* NiCrF6 (R-3, #148): PET-OMat-S (machine-learned potential) volume 12.7 Å³/atom